BaAgN2 (P4/mmm) by WC → volume 17.2 Å³/atom